Relaxed structures from a DFT study of Co(acac)3 adsorbed on Si-terminated CoSi2(111) precovered with 4.0 CH3 per nm²

They can include metastable forms and reference structures, such as a clean host or a free molecule. Learned potentials proposed many of the starting structures, and made any amorphous part.

A slab (C21Co49H39O6Si96), relaxed in rev-vdW-DF2 with the first 72 atoms held:
211
Lattice="13.1029 0 0 -6.5515 11.3475 0 0 0 32.5" pbc="T T F"
Si 4.368 0 6
Si 10.919 0 6
Si 1.092 1.891 6
Si 7.643 1.891 6
Si -2.184 3.783 6
Si 4.368 3.783 6
Si 1.092 5.674 6
Si 7.643 5.674 6
Si -2.184 7.565 6
Si 4.368 7.565 6
Si -5.46 9.456 6
Si 1.092 9.456 6
Co 2.184 0 6.772
Co 8.735 0 6.772
Co -1.092 1.891 6.772
Co 5.46 1.891 6.772
Co 2.184 3.783 6.772
Co 8.735 3.783 6.772
Co -1.092 5.674 6.772
Co 5.459 5.674 6.772
Co -4.368 7.565 6.772
Co 2.184 7.565 6.772
Co -1.092 9.456 6.772
Co 5.459 9.456 6.772
Si 0 0 7.544
Si 6.551 0 7.544
Si 3.276 1.891 7.544
Si 9.827 1.891 7.544
Si 0 3.783 7.544
Si 6.551 3.783 7.544
Si -3.276 5.674 7.544
Si 3.276 5.674 7.544
Si 0 7.565 7.544
Si 6.551 7.565 7.544
Si -3.276 9.456 7.544
Si 3.276 9.456 7.544
Si 2.184 0 9.088
Si 8.735 0 9.088
Si -1.092 1.891 9.088
Si 5.46 1.891 9.088
Si 2.184 3.783 9.088
Si 8.735 3.783 9.088
Si -1.092 5.674 9.088
Si 5.459 5.674 9.088
Si -4.368 7.565 9.088
Si 2.184 7.565 9.088
Si -1.092 9.456 9.088
Si 5.459 9.456 9.088
Co 0 0 9.861
Co 6.551 0 9.861
Co 3.276 1.891 9.861
Co 9.827 1.891 9.861
Co 0 3.783 9.861
Co 6.551 3.783 9.861
Co -3.276 5.674 9.861
Co 3.276 5.674 9.861
Co 0 7.565 9.861
Co 6.551 7.565 9.861
Co -3.276 9.456 9.861
Co 3.276 9.456 9.861
Si 4.368 0 10.633
Si 10.919 0 10.633
Si 1.092 1.891 10.633
Si 7.643 1.891 10.633
Si -2.184 3.783 10.633
Si 4.368 3.783 10.633
Si 1.092 5.674 10.633
Si 7.643 5.674 10.633
Si -2.184 7.565 10.633
Si 4.368 7.565 10.633
Si -5.46 9.456 10.633
Si 1.092 9.456 10.633
Si 0.039 0.07 12.179
Si 3.252 1.856 12.17
Si 9.868 1.962 12.179
Si -0.023 3.745 12.171
Si 6.592 3.854 12.178
Si 9.806 5.637 12.17
Si 3.314 5.744 12.177
Si 6.532 7.53 12.17
Si 0.039 7.635 12.177
Si 3.255 9.422 12.169
Si -3.236 9.527 12.178
Si -0.021 11.313 12.169
Co 10.939 0.037 12.87
Co 7.664 1.929 12.868
Co 4.387 3.82 12.867
Co 1.111 5.709 12.867
Co -2.164 7.602 12.868
Co -5.439 9.493 12.869
Co 4.376 0.019 13.144
Co 1.1 1.908 13.15
Co 7.654 5.691 13.146
Co 4.378 7.583 13.14
Co 1.1 9.476 13.141
Co -2.175 3.799 13.151
Si 8.768 0.059 13.486
Si 5.492 1.951 13.479
Si 2.215 3.84 13.485
Si -1.06 5.731 13.484
Si -4.335 7.623 13.486
Si 5.492 9.514 13.487
Si 11.978 1.835 13.784
Si 8.703 3.728 13.781
Si 5.428 5.621 13.774
Si 2.152 7.512 13.769
Si -1.124 9.403 13.776
Si -4.4 11.293 13.78
Si 7.47 1.595 15.173
Si 4.19 3.486 15.169
Si 0.916 5.367 15.169
Si -2.359 7.265 15.171
Si 7.471 9.157 15.173
Si 4.193 11.05 15.176
Si 0.867 1.504 15.469
Si 10.694 3.394 15.472
Si 7.42 5.291 15.464
Si 4.143 7.18 15.457
Si 0.87 9.073 15.459
Si -2.407 10.962 15.462
Co 5.245 1.533 15.643
Co 1.974 3.418 15.654
Co -1.303 5.31 15.651
Co 8.526 7.205 15.655
Co 5.25 9.095 15.655
Co 1.974 10.99 15.654
Co 11.784 1.5 16.096
Co 8.508 3.394 16.093
Co 5.231 5.285 16.081
Co 1.954 7.169 16.071
Co -1.316 9.064 16.085
Co -4.593 10.955 16.089
Si 9.56 1.435 16.628
Si 6.283 3.332 16.599
Si 3.011 5.22 16.611
Si -0.263 7.109 16.6
Si -3.536 9.002 16.617
Si 6.288 10.89 16.615
Si 3.114 1.607 16.677
Si -0.163 3.501 16.679
Si 9.665 5.394 16.678
Si 6.385 7.282 16.675
Si 3.105 9.167 16.666
Si -0.165 11.066 16.671
C 3.172 9.305 18.548
C -0.09 11.298 18.549
C 3.217 1.751 18.567
C -0.046 3.695 18.566
C 9.791 5.602 18.563
C 6.479 7.421 18.567
H 6.633 1.015 18.77
H 0.439 4.654 18.813
H -2.747 6.521 18.793
H 3.683 10.238 18.83
H 3.649 2.725 18.85
H 7.075 8.302 18.855
H 3.846 0.95 18.977
H 2.214 1.662 19.01
H 0.547 2.878 19
H -1.046 3.676 19.022
H 10.309 4.745 19.015
H 8.792 5.679 19.013
H 6.943 6.519 18.988
H 5.471 7.516 18.994
H 3.715 8.456 18.985
H 2.166 9.318 18.989
H 0.721 10.718 19.007
H -1.04 10.995 19.016
H 7.772 3.257 19.359
H 11.916 0.886 19.464
H -0.422 8.564 19.493
H 9.99 2.304 19.789
H 0.688 7.455 20.316
C 7.491 3.021 20.397
H 5.555 10.731 20.436
C 11.79 0.436 20.459
C 9.558 1.595 20.496
H 6.407 2.861 20.468
C -0.211 8.074 20.458
H -1.063 7.432 20.715
C 10.363 0.536 20.94
C 8.231 1.81 20.907
H 7.751 3.89 21.024
H 12.447 0.97 21.167
O 1.15 9.755 21.381
C 0.052 9.113 21.52
O 7.572 1.073 21.714
O 3.456 10.97 21.762
H -1.791 8.704 22.526
C -0.888 9.312 22.542
Co 1.797 10.985 22.665
O 2.401 9.47 23.612
C -0.747 10.247 23.578
O 9.074 0.951 23.808
O 0.263 11.007 23.763
H -2.686 9.736 24.411
H 4.123 7.664 24.501
H 4.345 0.107 24.572
C -1.846 10.415 24.596
C 3.116 9.544 24.667
C 9.773 0.67 24.84
H 10.906 2.485 24.932
C 3.514 8.207 25.239
C 3.536 10.727 25.292
H 2.614 7.603 25.422
C 10.276 1.874 25.596
H -1.443 10.234 25.603
H 9.422 2.498 25.897
H 4.082 8.309 26.171
H 4.144 10.639 26.19
H 10.853 1.592 26.484

A slab (C21Co49H39O6Si96), relaxed in rev-vdW-DF2 with the first 72 atoms held:
211
Lattice="13.1029 0 0 -6.5515 11.3475 0 0 0 32.5" pbc="T T F"
Si 4.368 0 6
Si 10.919 0 6
Si 1.092 1.891 6
Si 7.643 1.891 6
Si -2.184 3.783 6
Si 4.368 3.783 6
Si 1.092 5.674 6
Si 7.643 5.674 6
Si -2.184 7.565 6
Si 4.368 7.565 6
Si -5.46 9.456 6
Si 1.092 9.456 6
Co 2.184 0 6.772
Co 8.735 0 6.772
Co -1.092 1.891 6.772
Co 5.46 1.891 6.772
Co 2.184 3.783 6.772
Co 8.735 3.783 6.772
Co -1.092 5.674 6.772
Co 5.459 5.674 6.772
Co -4.368 7.565 6.772
Co 2.184 7.565 6.772
Co -1.092 9.456 6.772
Co 5.459 9.456 6.772
Si 0 0 7.544
Si 6.551 0 7.544
Si 3.276 1.891 7.544
Si 9.827 1.891 7.544
Si 0 3.783 7.544
Si 6.551 3.783 7.544
Si -3.276 5.674 7.544
Si 3.276 5.674 7.544
Si 0 7.565 7.544
Si 6.551 7.565 7.544
Si -3.276 9.456 7.544
Si 3.276 9.456 7.544
Si 2.184 0 9.088
Si 8.735 0 9.088
Si -1.092 1.891 9.088
Si 5.46 1.891 9.088
Si 2.184 3.783 9.088
Si 8.735 3.783 9.088
Si -1.092 5.674 9.088
Si 5.459 5.674 9.088
Si -4.368 7.565 9.088
Si 2.184 7.565 9.088
Si -1.092 9.456 9.088
Si 5.459 9.456 9.088
Co 0 0 9.861
Co 6.551 0 9.861
Co 3.276 1.891 9.861
Co 9.827 1.891 9.861
Co 0 3.783 9.861
Co 6.551 3.783 9.861
Co -3.276 5.674 9.861
Co 3.276 5.674 9.861
Co 0 7.565 9.861
Co 6.551 7.565 9.861
Co -3.276 9.456 9.861
Co 3.276 9.456 9.861
Si 4.368 0 10.633
Si 10.919 0 10.633
Si 1.092 1.891 10.633
Si 7.643 1.891 10.633
Si -2.184 3.783 10.633
Si 4.368 3.783 10.633
Si 1.092 5.674 10.633
Si 7.643 5.674 10.633
Si -2.184 7.565 10.633
Si 4.368 7.565 10.633
Si -5.46 9.456 10.633
Si 1.092 9.456 10.633
Si 0.013 0.024 12.141
Si 3.286 1.9 12.142
Si 9.836 1.911 12.149
Si -0.008 3.756 12.141
Si 6.563 3.805 12.141
Si -3.281 5.68 12.14
Si 6.537 7.578 12.146
Si 3.259 9.448 12.15
Si 0.022 11.338 12.146
Si 3.286 5.704 12.154
Si 0.021 7.587 12.155
Si -3.26 9.478 12.152
Co 10.93 0.03 12.949
Co 1.096 5.671 12.884
Co 4.405 0.026 13.027
Co 1.108 1.909 13.026
Co 7.669 1.919 12.994
Co -2.172 3.807 12.996
Co 4.386 3.825 13.002
Co 7.649 5.709 13.028
Co -2.164 7.589 12.978
Co -5.446 9.491 12.999
Co 4.341 7.6 13.06
Co 1.117 9.448 13.069
Si 5.478 1.917 13.515
Si 2.19 3.805 13.531
Si -1.069 5.683 13.522
Si -4.362 7.584 13.53
Si 5.462 9.485 13.523
Si 2.205 0.013 13.558
Si 8.749 0.013 13.552
Si 12.01 1.888 13.59
Si 8.735 3.806 13.565
Si 5.467 5.698 13.567
Si -1.084 9.457 13.596
Si 2.131 7.488 13.701
Si 0.829 5.201 15.155
Si -2.545 6.946 15.223
Si 4.082 10.814 15.224
Si 0.78 1.282 15.301
Si 7.275 1.298 15.275
Si 4.034 3.137 15.266
Si 10.568 3.247 15.251
Si 7.276 5.055 15.344
Si 4.03 6.959 15.307
Si 7.257 8.84 15.261
Si 0.743 8.889 15.333
Si -2.535 10.725 15.3
Co 5.097 1.237 15.609
Co 1.834 3.212 15.694
Co 8.387 3.158 15.707
Co 5.07 5.03 15.681
Co -1.382 5.101 15.702
Co 8.367 6.94 15.656
Co 5.08 8.862 15.66
Co -4.732 10.695 15.683
Co 1.871 10.764 15.717
Co 11.679 1.352 15.792
Co -1.461 8.809 15.767
Co 1.865 7.014 16.035
Si -0.31 3.245 16.443
Si 9.494 1.318 16.508
Si -3.654 8.822 16.467
Si 2.976 8.936 16.549
Si 2.93 1.275 16.622
Si 6.178 3.135 16.636
Si 2.936 5.064 16.557
Si 9.501 5.08 16.636
Si -0.342 6.969 16.578
Si 6.181 6.953 16.632
Si 6.2 10.743 16.639
Si -0.349 10.752 16.66
C 2.905 1.342 18.516
C 6.2 3.185 18.535
C 9.665 5.147 18.525
C 6.101 7.004 18.526
C -0.262 10.685 18.545
C 6.154 10.82 18.534
H 0.777 4.857 18.754
H -2.762 5.969 18.811
H 5.049 7.083 18.844
H 6.981 0.102 18.931
H -0.132 0.485 18.873
H 3.39 0.45 18.938
H 1.866 1.383 18.874
H 3.435 2.238 18.872
H 6.371 2.177 18.941
H 5.247 3.574 18.924
H 7.014 3.836 18.883
H 10.098 4.201 18.89
H 6.653 7.876 18.904
H 0.097 9.694 18.861
H 5.136 10.596 18.881
H 8.693 5.308 19.014
H 6.536 6.094 18.965
H 6.857 10.1 18.979
H -1.252 10.839 18.999
H -3.236 8.892 19.207
H 2.569 10.075 19.338
C 0.638 4.372 19.734
H 1.347 3.54 19.824
H -0.393 3.986 19.761
C -3.603 8.935 20.247
H -4.621 8.53 20.291
C 2.841 10.222 20.395
H -3.626 9.997 20.539
H 3.722 9.591 20.595
H 3.112 11.272 20.563
C 0.821 5.397 20.819
O -0.026 6.354 20.784
O -1.43 8.518 21.025
O 1.207 8.642 20.971
C -2.658 8.184 21.147
C 1.713 9.773 21.288
H 2.515 4.389 21.645
C 1.859 5.252 21.751
H 8.866 7.026 22.005
C -3.166 7.221 22.031
Co -0.05 7.742 22.054
C 1.321 10.571 22.372
H 8.37 0.183 22.501
C 2.098 6.128 22.819
C -2.394 6.515 22.965
O -1.134 6.637 23.132
O 1.411 7.168 23.1
O -0.31 9.112 23.325
C 0.335 10.214 23.305
H 3.811 4.972 23.487
H -2.6 4.525 23.724
H 8.971 5.455 23.72
C 3.248 5.871 23.761
H 3.923 6.74 23.757
C -3.05 5.516 23.884
H 5.449 0.071 24.337
H 7.107 0.746 24.372
C -0.034 11.17 24.411
H 2.863 5.764 24.786
H -2.854 5.797 24.929
H 0.118 10.68 25.384

A slab (C21Co49H39O6Si96), relaxed in rev-vdW-DF2 with the first 72 atoms held:
211
Lattice="13.1029 0 0 -6.5515 11.3475 0 0 0 32.5" pbc="T T F"
Si 4.368 0 6
Si 10.919 0 6
Si 1.092 1.891 6
Si 7.643 1.891 6
Si -2.184 3.783 6
Si 4.368 3.783 6
Si 1.092 5.674 6
Si 7.643 5.674 6
Si -2.184 7.565 6
Si 4.368 7.565 6
Si -5.46 9.456 6
Si 1.092 9.456 6
Co 2.184 0 6.772
Co 8.735 0 6.772
Co -1.092 1.891 6.772
Co 5.46 1.891 6.772
Co 2.184 3.783 6.772
Co 8.735 3.783 6.772
Co -1.092 5.674 6.772
Co 5.459 5.674 6.772
Co -4.368 7.565 6.772
Co 2.184 7.565 6.772
Co -1.092 9.456 6.772
Co 5.459 9.456 6.772
Si 0 0 7.544
Si 6.551 0 7.544
Si 3.276 1.891 7.544
Si 9.827 1.891 7.544
Si 0 3.783 7.544
Si 6.551 3.783 7.544
Si -3.276 5.674 7.544
Si 3.276 5.674 7.544
Si 0 7.565 7.544
Si 6.551 7.565 7.544
Si -3.276 9.456 7.544
Si 3.276 9.456 7.544
Si 2.184 0 9.088
Si 8.735 0 9.088
Si -1.092 1.891 9.088
Si 5.46 1.891 9.088
Si 2.184 3.783 9.088
Si 8.735 3.783 9.088
Si -1.092 5.674 9.088
Si 5.459 5.674 9.088
Si -4.368 7.565 9.088
Si 2.184 7.565 9.088
Si -1.092 9.456 9.088
Si 5.459 9.456 9.088
Co 0 0 9.861
Co 6.551 0 9.861
Co 3.276 1.891 9.861
Co 9.827 1.891 9.861
Co 0 3.783 9.861
Co 6.551 3.783 9.861
Co -3.276 5.674 9.861
Co 3.276 5.674 9.861
Co 0 7.565 9.861
Co 6.551 7.565 9.861
Co -3.276 9.456 9.861
Co 3.276 9.456 9.861
Si 4.368 0 10.633
Si 10.919 0 10.633
Si 1.092 1.891 10.633
Si 7.643 1.891 10.633
Si -2.184 3.783 10.633
Si 4.368 3.783 10.633
Si 1.092 5.674 10.633
Si 7.643 5.674 10.633
Si -2.184 7.565 10.633
Si 4.368 7.565 10.633
Si -5.46 9.456 10.633
Si 1.092 9.456 10.633
Si 0.04 0.071 12.178
Si 3.252 1.857 12.169
Si 9.867 1.962 12.178
Si -0.022 3.747 12.17
Si 6.591 3.854 12.178
Si 9.805 5.638 12.17
Si 3.315 5.745 12.178
Si 6.531 7.529 12.17
Si 0.039 7.635 12.177
Si 3.255 9.421 12.169
Si -3.237 9.526 12.177
Si -0.021 11.313 12.169
Co 10.939 0.037 12.869
Co 7.663 1.929 12.868
Co 4.387 3.82 12.867
Co 1.112 5.712 12.868
Co -2.164 7.601 12.868
Co -5.44 9.493 12.868
Co 4.376 0.02 13.14
Co 1.1 1.91 13.147
Co -2.175 3.8 13.147
Co 7.653 5.691 13.148
Co 4.378 7.583 13.143
Co 1.102 9.475 13.141
Si 8.768 0.059 13.485
Si 5.492 1.95 13.481
Si 2.215 3.841 13.485
Si -1.06 5.731 13.484
Si -4.335 7.622 13.487
Si 5.492 9.515 13.485
Si 11.978 1.836 13.78
Si 8.703 3.728 13.779
Si 5.427 5.62 13.777
Si 2.153 7.513 13.774
Si -1.123 9.404 13.771
Si -4.4 11.294 13.776
Si 7.465 1.593 15.172
Si 4.191 3.486 15.168
Si 0.915 5.378 15.172
Si -2.356 7.261 15.171
Si 7.471 9.157 15.169
Si 4.194 11.046 15.174
Si 0.867 1.506 15.466
Si 10.694 3.396 15.464
Si 7.419 5.287 15.465
Si 4.145 7.184 15.462
Si 0.869 9.072 15.461
Si -2.406 10.965 15.458
Co 5.245 1.536 15.647
Co 1.97 3.423 15.655
Co -1.302 5.311 15.653
Co 8.527 7.201 15.657
Co 5.255 9.095 15.653
Co 1.973 10.989 15.651
Co 11.784 1.498 16.089
Co 8.506 3.391 16.088
Co 5.231 5.284 16.085
Co 1.959 7.177 16.082
Co -1.319 9.065 16.075
Co -4.592 10.957 16.084
Si 9.562 1.437 16.613
Si 6.284 3.331 16.616
Si 3.012 5.219 16.597
Si -0.263 7.114 16.616
Si -3.541 9.002 16.593
Si 6.292 10.893 16.617
Si 3.111 1.61 16.675
Si -0.167 3.5 16.678
Si 9.665 5.388 16.679
Si 6.388 7.281 16.676
Si 3.112 9.177 16.675
Si -0.167 11.066 16.665
C -0.109 11.244 18.544
C 3.203 1.775 18.566
C -0.099 3.657 18.571
C 9.78 5.505 18.572
C 6.474 7.424 18.569
C 3.238 9.372 18.552
H 6.784 0.91 18.811
H 3.591 2.77 18.84
H 3.721 10.333 18.792
H 0.231 4.668 18.856
H -2.734 6.388 18.869
H 6.974 8.362 18.858
H 3.868 1.009 18.986
H 2.203 1.644 19.005
H 0.597 2.919 18.992
H -1.095 3.474 18.999
H 10.269 4.606 18.971
H 8.777 5.574 19.015
H 7.033 6.574 18.985
H 5.464 7.411 19
H 3.847 8.565 18.982
H 2.251 9.343 19.034
H 0.556 10.502 19.004
H -1.108 11.088 18.974
H 2.321 6.486 19.293
H -2.505 9.021 19.282
H 8.904 0.991 19.754
H 3.704 5.841 20.243
C 2.649 6.144 20.286
C -2.91 9.081 20.306
H -3.8 8.444 20.378
H 2.042 5.261 20.544
H -3.2 10.13 20.476
C 9.089 1.182 20.822
H 10.133 0.891 21.024
H 8.971 2.255 21.024
O 1.298 7.846 21.169
C 2.407 7.224 21.308
C -1.842 8.683 21.292
O -0.788 9.406 21.252
O 1.629 10.439 21.394
C 8.167 0.341 21.67
H -2.997 7.054 22.055
C -2.059 7.597 22.152
H 4.272 6.869 22.288
C 3.355 7.454 22.315
Co 0.688 9.143 22.398
C 7.398 0.943 22.676
H 7.46 2.025 22.78
C -1.161 7.181 23.146
O -0.032 7.721 23.406
C 3.193 8.368 23.367
C 6.57 0.246 23.57
O 2.17 9.107 23.564
O -0.138 10.327 23.611
H -0.764 5.2 23.85
H -2.505 5.613 23.816
C -1.5 6 24.02
H 5.138 7.874 24.199
H 4.696 0.878 24.385
C 4.285 8.534 24.394
H 4.628 9.579 24.396
C 5.769 1.004 24.598
H 6.009 2.073 24.601
H -1.425 6.291 25.077
H 3.88 8.323 25.395
H 5.955 0.579 25.594

A slab (C21Co49H39O6Si96), relaxed in rev-vdW-DF2 with the first 72 atoms held:
211
Lattice="13.1029 0 0 -6.5515 11.3475 0 0 0 32.5" pbc="T T F"
Si 4.368 0 6
Si 10.919 0 6
Si 1.092 1.891 6
Si 7.643 1.891 6
Si -2.184 3.783 6
Si 4.368 3.783 6
Si 1.092 5.674 6
Si 7.643 5.674 6
Si -2.184 7.565 6
Si 4.368 7.565 6
Si -5.46 9.456 6
Si 1.092 9.456 6
Co 2.184 0 6.772
Co 8.735 0 6.772
Co -1.092 1.891 6.772
Co 5.46 1.891 6.772
Co 2.184 3.783 6.772
Co 8.735 3.783 6.772
Co -1.092 5.674 6.772
Co 5.459 5.674 6.772
Co -4.368 7.565 6.772
Co 2.184 7.565 6.772
Co -1.092 9.456 6.772
Co 5.459 9.456 6.772
Si 0 0 7.544
Si 6.551 0 7.544
Si 3.276 1.891 7.544
Si 9.827 1.891 7.544
Si 0 3.783 7.544
Si 6.551 3.783 7.544
Si -3.276 5.674 7.544
Si 3.276 5.674 7.544
Si 0 7.565 7.544
Si 6.551 7.565 7.544
Si -3.276 9.456 7.544
Si 3.276 9.456 7.544
Si 2.184 0 9.088
Si 8.735 0 9.088
Si -1.092 1.891 9.088
Si 5.46 1.891 9.088
Si 2.184 3.783 9.088
Si 8.735 3.783 9.088
Si -1.092 5.674 9.088
Si 5.459 5.674 9.088
Si -4.368 7.565 9.088
Si 2.184 7.565 9.088
Si -1.092 9.456 9.088
Si 5.459 9.456 9.088
Co 0 0 9.861
Co 6.551 0 9.861
Co 3.276 1.891 9.861
Co 9.827 1.891 9.861
Co 0 3.783 9.861
Co 6.551 3.783 9.861
Co -3.276 5.674 9.861
Co 3.276 5.674 9.861
Co 0 7.565 9.861
Co 6.551 7.565 9.861
Co -3.276 9.456 9.861
Co 3.276 9.456 9.861
Si 4.368 0 10.633
Si 10.919 0 10.633
Si 1.092 1.891 10.633
Si 7.643 1.891 10.633
Si -2.184 3.783 10.633
Si 4.368 3.783 10.633
Si 1.092 5.674 10.633
Si 7.643 5.674 10.633
Si -2.184 7.565 10.633
Si 4.368 7.565 10.633
Si -5.46 9.456 10.633
Si 1.092 9.456 10.633
Si 0.04 0.069 12.178
Si 3.255 1.855 12.169
Si 9.869 1.96 12.178
Si -0.021 3.746 12.169
Si 6.593 3.852 12.178
Si 9.807 5.638 12.169
Si 3.316 5.743 12.177
Si 6.532 7.53 12.17
Si 0.04 7.636 12.177
Si 3.256 9.421 12.17
Si -3.236 9.526 12.178
Si -0.019 11.312 12.169
Co 10.941 0.036 12.87
Co 7.666 1.927 12.868
Co 4.389 3.818 12.867
Co 1.113 5.71 12.867
Co -2.163 7.602 12.868
Co -5.439 9.493 12.869
Co 4.379 0.018 13.143
Co 1.102 1.909 13.145
Co -2.174 3.8 13.145
Co 7.655 5.691 13.145
Co 4.379 7.583 13.142
Co 1.102 9.475 13.144
Si 8.77 0.057 13.488
Si 5.494 1.948 13.483
Si 2.217 3.84 13.484
Si -1.059 5.732 13.482
Si -4.335 7.623 13.487
Si 5.493 9.513 13.49
Si 11.98 1.837 13.778
Si 8.705 3.728 13.779
Si 5.429 5.62 13.773
Si 2.153 7.512 13.772
Si -1.123 9.402 13.777
Si -4.398 11.294 13.777
Si 7.475 1.592 15.172
Si 4.197 3.477 15.17
Si 0.914 5.372 15.17
Si -2.358 7.268 15.171
Si 7.471 9.159 15.173
Si 4.199 11.05 15.174
Si 0.871 1.507 15.467
Si 10.699 3.399 15.464
Si 7.423 5.288 15.462
Si 4.147 7.182 15.458
Si 0.869 9.072 15.461
Si -2.404 10.964 15.462
Co -1.305 5.317 15.648
Co 5.258 1.528 15.65
Co 1.977 3.423 15.651
Co 8.525 7.205 15.656
Co 5.253 9.097 15.662
Co 1.98 10.985 15.658
Co 11.788 1.503 16.087
Co 8.512 3.392 16.089
Co 5.234 5.28 16.078
Co 1.957 7.172 16.076
Co -1.317 9.067 16.086
Co -4.591 10.957 16.084
Si 9.566 1.437 16.61
Si 6.291 3.328 16.614
Si 3.015 5.221 16.595
Si -0.262 7.113 16.611
Si -3.537 9.002 16.609
Si 6.293 10.897 16.618
Si 3.117 1.61 16.674
Si -0.162 3.505 16.675
Si 9.664 5.393 16.678
Si 6.386 7.278 16.674
Si 3.111 9.168 16.672
Si -0.161 11.065 16.677
C 3.239 1.78 18.553
C -0.073 3.718 18.554
C 9.761 5.553 18.567
C 6.455 7.401 18.567
C 3.187 9.278 18.566
C -0.071 11.216 18.567
H 3.834 2.668 18.819
H 0.338 4.712 18.796
H -2.824 6.486 18.843
H 7.045 0.771 18.85
H 6.989 8.315 18.871
H 3.751 10.172 18.875
H 3.725 0.896 18.986
H 2.246 1.874 19.013
H 0.56 2.95 19.017
H -1.076 3.643 18.994
H 10.31 4.703 18.995
H 8.752 5.562 19.001
H 6.975 6.527 18.985
H 5.439 7.424 18.985
H 3.68 8.386 18.976
H 2.173 9.332 18.986
H 0.425 10.333 18.994
H -1.081 11.28 18.995
H 11.074 1.207 19.319
H -4.319 10.073 19.381
H 2.673 4.772 19.469
H 6.34 10.778 19.844
C 11.068 1.297 20.417
C 2.815 5.263 20.442
H 2.536 6.322 20.362
C -4.25 10.126 20.48
C 0.194 0.145 20.563
H 10.611 2.251 20.707
H 3.889 5.196 20.684
H 10.452 0.475 20.817
H -3.199 10.216 20.779
H -4.655 9.184 20.884
C -0.635 1.202 20.971
C -5.042 11.297 21.009
O 2.071 3.27 21.438
C 2.024 4.546 21.507
O -0.315 2.124 21.795
O 2.129 0.685 21.851
H 1.361 6.374 22.395
C 1.34 5.289 22.48
Co 1.314 2.136 22.745
C 0.645 4.729 23.562
O 2.933 2.348 23.689
O 0.552 3.482 23.824
O 0.515 0.88 23.903
H 0.093 6.686 24.324
H -1.156 5.414 24.487
C -0.077 5.624 24.537
H 5.345 1.778 24.576
C 3.214 1.698 24.752
C 1.1 0.412 24.938
H 6.588 9.905 25.043
C 4.574 2.007 25.326
C 2.382 0.763 25.384
H 4.643 3.083 25.543
H 0.252 5.396 25.56
C 6.837 10.747 25.704
H 5.888 11.206 26.017
H 4.774 1.438 26.24
H 2.754 0.282 26.287
H -5.734 10.372 26.586
